DFT results

With PBE, we obtain for the (010) YSc4N5 surface in Immm (6.9 Å slab) an ionization potential of 3.39 eV.